Computed values

According to PET-MAD-S 1.6 (machine-learned potential), GaAlFe6Si4 (space group I4/mmm, #139) (+1.5% uniaxial strain along [001]) has a volume per atom of 10.7 Å^3/atom.
At the HSE06 hybrid DFT level, RuZr2 (space group P-3m1, #164) (remark: without LO-TO splitting) shows a highest-frequency Γ mode without LO–TO splitting of 220 cm⁻¹.